Simulation summary

tetragonal polymorph of HfO₂ (P42/nmc) with cerium replacing 25% of the host cations, σ = 0, single SQS configuration, Hf₂₄Ce₈O₆₄ by r2SCAN+rVV10 (remark: the tetragonal cell is distorted, and is tetragonal only on average) -> calculated density 9.528 g/cc